PET-OMAD-S (machine-learned potential) gives GaAl3P3Bi (space group R3m, no. 160) a formation energy of -0.3 eV/atom. r2SCAN+SOC predicts that Ti6CuRhPt4 (space group I4/mmm) has a formation energy of -0.8 eV/atom.